Compound, Symmetry, System, Theory, Remark, Substitutional energy [eV]
monoclinic Ni3Se4O10Cl2, C2/m, "substitutional bismuth impurity at the selenium site, 1 in 8", PBEsol, not the ground state, -0.3
TeSe2, C2, "Ga substituting for Te, 1 in 8", rVV10, -, -0.4
Mg3CdS4, P-43m, "Se substituting for S, 1 in 16", PBEsol, -, 0.4
monoclinic Si4C, C2, "substitutional bismuth impurity at the silicon site (site 4 of 5), 1 in 32", LDA, doubtful: it includes the strain energy of another functional's geometry, 2.3
orthorhombic Cd3BeO4, Pmn2_1, "substitutional copper impurity at the cadmium site (site 2 of 2), 1 in 12", PBEsol, -, 1.7
cubic Mn3V4GdO12, Im-3, "substitutional nickel impurity at the manganese site, 1 in 6", PBEsol, -, 0.9
triclinic Cd2BaCs2Te4, P-1, "substitutional iodine impurity at the tellurium site (3-fold site), 1 in 12", HSE06, doubtful: it includes the strain energy of another functional's geometry, 1.0
orthorhombic HgCu2SiS4, Pmn2_1, "substitutional chromium impurity at the silicon site, 1 in 4", r²SCAN, -, 0.3
orthorhombic NaUO3 (sodium uranate(V)), Pnma, "substitutional nitrogen impurity at the oxygen site (4-fold site), 1 in 24", HSE06, doubtful: it includes the strain energy of another functional's geometry, 5.2
rhombohedral Ga3In5P4As4, R3m, "substitutional antimony impurity at the phosphorus site (site 3 of 4), 1 in 12", r²SCAN, -, 0.8
rhombohedral VTi4C2N3, R3m, "substitutional tin impurity at the titanium site (site 1 of 4), 1 in 16", optB88-vdW, doubtful: it includes the strain energy of another functional's geometry, 7.4
rhombohedral GaCu2AgSc4, R-3m, "substitutional palladium impurity at the silver site, 1 in 4", r²SCAN, -, -1.4